Simulation summary

| crystal | space group | case | theory | cell volume per atom [Å^3/atom] |
|---|---|---|---|---|
| Y2MnZrS6 | R3, rhombohedral | (10-10) biaxial strain, ε = +1.6% | hybrid DFT (HSE06) | 23 |
| C12F8N4S2 | C2/m, monoclinic | - | r2SCAN+D3(BJ) | 13 |